r²SCAN run on amorphous gallium zinc oxide with an atomic Ga:Zn ratio of 1:5, Zn atom (bonded to 4 O; 3.68 Å from the defect) at an O vacancy holding one H (charge -1; as H on metal; the missing O was bonded to 1 Ga and 3 Zn; nearest metals Ga at 1.6 Å, Zn at 1.7 Å, Zn at 2.1 Å, Zn at 2.2 Å and Zn at 3.0 Å) (remark: not checked against measurements; a learned potential made the glass; it may ionize in a larger cell; metals trap two of the electrons, and in HSE06 such forms are almost never as stable as charge +1; without the cell's charged background, about 0.2 eV higher per unit of positive charge; with the core hole its sign may differ) finished: initial-state Zn 1s core-level binding energy shift relative to the Zn average in the defect-free film = -0.18 eV, initial-state contribution to the Zn 1s binding energy shift, referenced to the same atom with no defect present = -0.07 eV
r²SCAN run on amorphous In-Ga-Zn-O (In:Ga:Zn = 2:1:3), Zn atom (bonded to 4 O; 3.98 Å from the defect) at an O vacancy (charge 0; the missing O was bonded to 3 In and 1 Zn; nearest metals Zn at 1.9 Å, In at 1.9 Å, In at 2.1 Å, In at 2.3 Å and Ga at 3.3 Å) (remark: not checked against measurements; a learned potential made the glass; with the core hole its sign may differ) finished: initial-state Zn 1s core-level binding energy shift relative to the Zn average in the defect-free film = 0.22 eV, initial-state contribution to the Zn 1s binding energy shift, referenced to the same atom with no defect present = -0.04 eV
r²SCAN run on amorphous In-Ga-Zn oxide (In:Ga:Zn = 1:1:2), Zn atom (with a share of the trapped electrons; neighbours O at 1.90, 2.02 and 2.09 Å; nearest metal Ga at 2.46 Å; 1.81 Å from the defect) at an O vacancy with one H 2.1 Å away (charge -1; as H on metal; the missing O was bonded to 1 Ga and 3 Zn; the metals nearest to the vacant site are Ga at 1.5 Å, Zn at 1.7 Å, Zn at 1.8 Å, Zn at 2.0 Å and Zn at 3.3 Å) (remark: not checked against measurements; a learned potential made the glass; it may ionize in a larger cell; metals trap two of the electrons, and in HSE06 such forms are almost never as stable as charge +1; without the cell's charged background, about 0.2 eV higher per unit of positive charge; with the core hole its sign may differ) finished: initial-state Zn 1s core-level binding energy shift relative to the Zn average in the defect-free film = 0.57 eV, initial-state contribution to the Zn 1s binding energy shift, referenced to the same atom with no defect present = 0.47 eV
r²SCAN run on amorphous Ga-Zn oxide (Ga:Zn = 1:2), Zn atom (bonded to 5 O; 3.20 Å from the defect) at interstitial H (charge -1; as a hydroxyl; nearest metals Zn at 2.4 Å, Zn at 2.5 Å, Ga at 2.6 Å, Zn at 2.7 Å and Ga at 3.2 Å) (remark: not checked against measurements; a learned potential made the glass; the structure isn't a minimum in HSE06; metals trap two of the electrons, and in HSE06 such forms are almost never as stable as charge +1; includes a lasting rearrangement of the glass; without the cell's charged background, about 0.2 eV higher per unit of positive charge; with the core hole its sign may differ) finished: initial-state Zn 1s core-level binding energy shift relative to the Zn average in the defect-free film = 0.11 eV, initial-state contribution to the Zn 1s binding energy shift, referenced to the same atom with no defect present = -0.08 eV
r²SCAN run on amorphous indium zinc oxide with an atomic In:Zn ratio of 1:2, Zn atom (bonded to 4 O; 3.39 Å from the defect) at interstitial H (charge -1; as H on metal; nearest metals Zn at 1.6 Å, In at 2.2 Å, Zn at 2.4 Å, Zn at 3.1 Å and In at 3.3 Å) (remark: not checked against measurements; a learned potential made the glass; usually not the lowest form at this charge; without the cell's charged background, about 0.2 eV higher per unit of positive charge; with the core hole its sign may differ) finished: initial-state Zn 1s core-level binding energy shift relative to the Zn average in the defect-free film = 0.23 eV, initial-state contribution to the Zn 1s binding energy shift, referenced to the same atom with no defect present = -0.06 eV
r²SCAN run on amorphous In-Ga-Zn oxide (In:Ga:Zn = 3:1:1), Zn atom (bonded to 4 O; 3.52 Å from the defect) at an O vacancy (charge 0; the missing O was bonded to 4 In; nearest metals In at 1.9 Å, In at 2.3 Å, In at 2.6 Å, In at 2.6 Å and In at 2.8 Å) (remark: not checked against measurements; a learned potential made the glass; it may ionize in a larger cell; with the core hole its sign may differ) finished: initial-state Zn 1s core-level binding energy shift relative to the Zn average in the defect-free film = -0.14 eV, initial-state contribution to the Zn 1s binding energy shift, referenced to the same atom with no defect present = -0.04 eV
r²SCAN run on amorphous In-Ga-Zn-O (In:Ga:Zn = 2:1:1), Zn atom (bonded to 4 O; 3.34 Å from the defect) at an O vacancy (charge 0; the missing O was bonded to 1 In and 2 Ga; nearest metals Ga at 1.1 Å, Ga at 1.7 Å, In at 2.6 Å, In at 3.0 Å and Zn at 3.3 Å) (remark: not checked against measurements; a learned potential made the glass; with the core hole its sign may differ) finished: initial-state Zn 1s core-level binding energy shift relative to the Zn average in the defect-free film = 0.15 eV, initial-state contribution to the Zn 1s binding energy shift, referenced to the same atom with no defect present = -0.17 eV
r²SCAN run on amorphous In-Zn oxide (In:Zn = 2:1), Zn atom (bonded to 5 O; 3.46 Å from the defect) at interstitial H (charge -1; as H on metal; nearest metals In at 1.9 Å, In at 2.0 Å, In at 2.2 Å, In at 3.0 Å and Zn at 3.3 Å) (remark: not checked against measurements; a learned potential made the glass; usually not the lowest form at this charge; includes a lasting rearrangement of the glass; without the cell's charged background, about 0.2 eV higher per unit of positive charge; with the core hole its sign may differ) finished: initial-state Zn 1s core-level binding energy shift relative to the Zn average in the defect-free film = -0.47 eV, initial-state contribution to the Zn 1s binding energy shift, referenced to the same atom with no defect present = 0.11 eV